We ran PET-MAD-S 1.6 (machine-learned potential) on Bi3 Pd1 Sn3 (space group I4mm) (remark: without LO-TO splitting) and found that its top zone-centre optical mode is 120 cm^-1.